Compound; System; Method; Hole mass (harmonic mean over directions) [m_e]
MoSSe; 2D sheet; GFN1-xTB (tight binding); 1.447